DFT results

BLYP predicts that the (110) surface of BaCaSi4 (C2221) (13.0 Å film) (remark: doubtful: it includes the strain energy of another functional's geometry) has a surface energy per unit area of 0.40 J/m2.
MACE-MPA-0+D3(BJ) (machine-learned potential) predicts that an isolated sheet of InBi₂SbTe₆ (Pm) (1 monolayer) has a cleavage energy Ecl of 0.49 J/m2.
PET-MAD-S 1.6 (machine-learned potential) gives GaAlN2 (Pmc21) a volume of 10.9 Å³ per atom.
HSEsol predicts that PtCs₂ClF₅ (I4mm) has a calculated energy gap of 4.21 eV.
MACE-MPA-0 (machine-learned potential) predicts that AlRuTi₂ (P4/mmm) has a minimum optical phonon frequency ω_min at the Γ point (imaginary modes negative) of 121.7 1/cm.
In experiments on ZnTe (F-43m), the electron affinity is 3.5 eV (approximate value). GGA-PBEsol predicts that the (11-20) surface of wurtzite ZnTe (P63mc) (4.4 Å film) has an electron affinity of 2.98 eV.
r²SCAN+rVV10 gives Ir₃V (Pm-3m) a near-Fermi-level density of states (DOS, window half-width ≈ 0.4 eV) of 0.581 states/eV per atom.
As measured, Co (Fm-3m) has a mean surface energy of 2.282 J/m² (high temperature, near melting point). GGA-PBEsol predicts that the (110) surface of beta-Co (11.0 Å thin film) has a surface energy per unit area of 2.89 J/m2.
GGA-PBEsol predicts that the (101) surface of Zr2Au (I4/mmm) (15.7 Å film) has a surface energy per unit area of 1.94 J/m2.
GGA-PBEsol predicts that the (001) surface of alpha-PbO2-type GeO₂ (Pbcn) (9.6 Å thin film) has an ionisation energy of 7.58 eV.
SCAN gives Hf_Ti in CrTiB₄ (P6/mmm) (1 in every 4 substituted) a near-Fermi-level density of states (DOS, window half-width ≈ 0.4 eV) of 0.302 states/eV per atom, a spin polarization P close to the Fermi level of 59.29 %, a total spin magnetic moment of the cell of 8.27 μB and a largest on-site spin moment of 2.331 μB.
GGA-PBEsol predicts that VTi₅O₁₀ (Amm2) has a near-Fermi-level density of states (DOS, window half-width ≈ 0.4 eV) of 0.585 states/eV per atom, a spin polarization P close to the Fermi level of 51.54 % and a largest on-site spin moment of 1.526 μB.